DFT results

When the In0.5Ga0.5As/In0.1875Al0.75Ga0.0625As0.8125Sb0.1875 heterojunction grown on InP(001) is calculated with HSE06 with spin–orbit coupling, the conduction band offset Ec(In0.1875Al0.75Ga0.0625As0.8125Sb0.1875) − Ec(In0.5Ga0.5As) is 0.841 eV, the valence band offset Ev(In0.5Ga0.5As) − Ev(In0.1875Al0.75Ga0.0625As0.8125Sb0.1875) is 0.173 eV, the theoretical band gap Eg of In0.5Ga0.5As is 0.652 eV and the theoretical band gap Eg of In0.1875Al0.75Ga0.0625As0.8125Sb0.1875 is 1.67 eV.
When B6O(10-11)/BiInO3(100) is calculated with r2SCAN+rVV10, the work of separation per unit area is 3.01 J/m2, the shortest distance across the interface is 1.43 Å and the interfacial dipole energy is 0.710 eV.
We ran r2SCAN+rVV10 on Pnma BeAl2O4(100) on R-3c LaAlO3(10-11) and found that its work of separation per unit area is 2.25 J/m2, its shortest distance across the interface is 1.76 Å and its interfacial dipole energy is 1.17 eV.
We ran r2SCAN+rVV10 with HSE06 band edges on MgO(100) with a VH2(111) overlayer (remark: this method failed a lab check: a barrier's change between two metals on one substrate) and found that its electron Schottky barrier is 4.08 eV and its hole Schottky barrier is 2.61 eV.
We ran r2SCAN+rVV10 with HSE06 band edges on P42/mnm GeO2(100) on P213 FeSi(100) and found that its valence band offset Ev(GeO2) − Ev(FeSi) is -2.81 eV and its conduction band offset Ec(GeO2) − Ec(FeSi) is -0.514 eV.
We ran r2SCAN+rVV10 with HSE06 band edges on SrTe(100) with a TiSe2(0001) overlayer (remark: this method failed a lab check: a barrier's change between two metals on one substrate) and found that its electron Schottky barrier is 2.16 eV and its hole Schottky barrier is 0.0332 eV.
When NaF(100)/KInTe2(211) is calculated with r2SCAN+rVV10, the work of separation per unit area is 0.304 J/m2, the shortest distance across the interface is 2.28 Å and the interfacial dipole energy is -0.952 eV.
When PdAs2(100)/Zn2SnO4(001) [spinel (100)] is calculated with r2SCAN+rVV10, the shortest distance across the interface is 1.86 Å and the interfacial dipole energy is 1.03 eV.
We ran DFT (PBEsol) on the (211) surface plane of LaErIr2 in P4/mmm, No. 123 and found that its vacuum work function is 2.9 eV.
When the PbTe(111)/TlInSe2(100) heterojunction is calculated with r2SCAN+rVV10 with HSE06 band edges, the valence band offset Ev(PbTe) − Ev(TlInSe2) is 1.34 eV and the conduction band offset Ec(PbTe) − Ec(TlInSe2) is 0.775 eV.
We ran r2SCAN with HSE06 band edges on a Mo/InGaP2(001) Schottky contact (remark: this method failed a lab check: a barrier's change between two contacts on one III–V crystal; this method failed a lab check: a barrier's change between two nitrides or other such compounds on Si or Ge) and found that its electron Schottky barrier is 0.989 eV and its hole Schottky barrier is 0.744 eV.
We ran r2SCAN+rVV10 on FePt(100)/tetragonal ZrO2(100) and found that its shortest distance across the interface is 2.11 Å and its interfacial dipole energy is 1.13 eV.
We ran r2SCAN meta-GGA on a Ta5Si3/Si(111) Schottky contact and found that its interfacial energy γ is 1.37 J/m2.
When MgBr2(0001) with a SiTe2(0001) overlayer is calculated with r2SCAN+rVV10 with HSE06 band edges (remark: this method failed a lab check: a barrier's change between two metals on one substrate), the electron Schottky barrier is 2.66 eV and the hole Schottky barrier is 2.80 eV.
When SrCl2(111)/InAs(110) is calculated with r2SCAN+rVV10, the work of separation per unit area is 0.380 J/m2, the shortest distance across the interface is 2.59 Å and the interfacial dipole energy is -0.291 eV.
We ran r2SCAN meta-GGA on TiNi5Al2 in Cmmm, No. 65 and found that its K0 is 186 GPa.